Computed values

* AgCs5I4 [I4/mmm]: r2SCAN+D4 harmonic average of the effective mass of holes over crystal directions 0.984 m₀
* AlGaIn2P4 [Pm], uniaxial [010] strain of -3%: GFN1-xTB (tight binding) lowest zone-center optical phonon frequency (negative if imaginary) 41.71 cm^-1
* ZnNiCo2N [P4/mmm]: HSE06 bulk elastic modulus 168 GPa
* InBSb2 [P-4m2], uniaxial [100] strain of +2%: PBEsol (remark: without LO-TO splitting) maximum zone-center phonon frequency (no LO-TO splitting) 487 cm^-1